DFT results

hybrid DFT (HSE06) gives an unsaturated bond on a Si atom bonded to three O atoms, close to the interface of SiO2 on Si(001) (3.1 Å into the amorphous SiO2 from interface 1, total charge 0, reaction: Si-H + H2O → Si-OH + H2) (remark: one path at one site in one model; not checked against measurements) an initial-state energy relative to the isolated neutral passivated site and gas-phase H2O of -0.29 eV, a transition state (TS) energy with the non-interacting neutral passivated defect and H2O gas molecule as the reference of 1.47 eV and a final-state energy EFS measured from the neutral passivated site and gas-phase H2O at infinite separation of -0.94 eV.
hybrid DFT (HSE06) gives a threefold-coordinated Si atom with one dangling bond and three Si neighbours, near the interface between HfO2 and Si(001) (0.7 Å into the Si from interface 2, the lower (001) face of Si against HfO2, total charge 0, reaction: Si-Cl + H2O → Si-OH + HCl) (remark: one path at one site in one model; an end point may not be fully relaxed; not checked against measurements) an initial-state energy relative to the isolated neutral passivated site and gas-phase H2O of 0.60 eV and a transition state (TS) energy with the non-interacting neutral passivated defect and H2O gas molecule as the reference of 1.53 eV.
RPBE predicts that a near-interface Si dangling bond with three C neighbours in SiO2 on the polar 4H-SiC surfaces (0.8 Å into the 4H-SiC from interface 1, the Si face, (0001), of 4H-SiC against SiO2, total charge 0, reaction: Si-F + H2O → Si-OH + HF) (remark: one path at one site in one model; not checked against measurements) has an initial-state energy relative to the isolated neutral passivated site and gas-phase H2O of 0.36 eV, a transition state (TS) energy with the non-interacting neutral passivated defect and H2O gas molecule as the reference of 2.91 eV and a final-state energy EFS measured from the neutral passivated site and gas-phase H2O at infinite separation of 0.71 eV.
DFT (r2SCAN) predicts that a Si dangling bond (backed by two Si and one Ge, a centre of the Pb family) near the interface of SiO2 on Si0.75Ge0.25(001) pseudomorphic to Si (0.9 Å into the Si0.75Ge0.25 from interface 1, total charge 0, reaction: Si-F + H2O → Si-OH + HF) (remark: one path at one site in one model; the reactants have a lower arrangement; not checked against measurements) has an initial-state energy relative to the isolated neutral passivated site and gas-phase H2O of -0.03 eV.
RPBE predicts that an As dangling bond (backed by one As, one Ga and one In) near the interface of Al2O3 on As-terminated In0.5Ga0.5As(001) (1.4 Å into the In0.5Ga0.5As from interface 2, the lower As-terminated (001) face of In0.5Ga0.5As against Al2O3, total charge 0, reaction: among the atoms of As-Cl + H2O, a step that breaks As-Cl, Al-O, Al-O and O-H and forms As-O, O-H, O-Al, Al-Cl and Al-O) (remark: one path at one site in one model; an end point may not be fully relaxed; the path dips below its start; not checked against measurements) has an initial-state energy relative to the isolated neutral passivated site and gas-phase H2O of 0.06 eV.